First-principles data

EAM (force field) gives Co7Ni2Cu (space group P3m1) (uniaxial [0001] strain of -2.4%) an energy difference ΔE with respect to the unstrained lattice of 5.483 meV atom⁻¹ and an axial stress under uniaxial loading (tensile positive) of -6.516 GPa.